Calculated properties

When Mo2NCl8 in P2/c is calculated with r2SCAN+U+rVV10, the rate of change of the band gap with pressure is -75.4 meV/GPa, the computed change in band gap per unit volumetric strain is 0.86 eV, the computed derivative of the smallest direct gap with respect to ln V is 0.86 eV, the logarithmic volume derivative of the magnetic moment is -0.10 and the B is 11.4 GPa.
We ran r2SCAN on orthorhombic Nb3Ir5 in Cmmm and found that its ⟨V_Bader⟩(Nb) is 12.0 Å^3 and its ⟨V_Bader⟩(Ir) is 17.5 Å^3.